DFT results

compound	space group	case	functional	remark	result
ferroelectric lithium tantalate	R3c	Sb$_\text{Ta}$	r2SCAN meta-GGA	this charge state isn't settled	distance between Sb and its nearest neighbor O in the +2 charge state 1.93 Å; distance of the Sb atom from the lattice site, charge +2 0.17 Å
Ni(CH$_3$C(O)CHC(CH$_2$)O)(ads) on Ni$_2$Al$_3$(10$\bar{1}$1) with outermost Al layer	-	-	optB88-vdW//rev-vdW-DF2	the same calculation in rev-vdW-DF2 missed its lab check	formation energy relative to Ni(s), CH$_4$(g), H$_2$O(g) and H$_2$(g) 2.15 eV
hexagonal boron nitride	-	(B$_\text{N}$–B$_\text{N}$) defect complex, at the measured lattice, charge +1, spin 1/2, about Cs symmetry, nucleus: B with 2 N at 1.44 to 1.45 Å and 1 B at 1.79 Å, 1.79 Å from the atom with the most spin, mean of 2 alike	PBEsol on HSE06 geometries	-	isotropic ¹¹B hyperfine coupling constant -6.49 MHz; axial part b of the boron-11 hyperfine tensor (where A∥ = a + 2b) 0.52 MHz; nuclear quadrupole coupling constant of ¹¹B 3.30 MHz; spin-up minus spin-down electron count in the atom's Voronoi cell 0.007 electrons
one Br atom on free-standing graphene with a divacancy whose 4 rim atoms each carry one H	-	-	transition-state theory on rev-vdW-DF2 on r²SCAN+rVV10 geometries	not checked against measurements; the atom probably desorbs more easily than it passes; rough, by a factor of ten or more; no tunnelling	log10 of the rate constant in s⁻¹ for crossing the barrier through the sheet from the landing site at 25 °C -56.9; log10 of the rate constant in s⁻¹ for crossing the barrier through the sheet from the landing site at 400 °C -18.8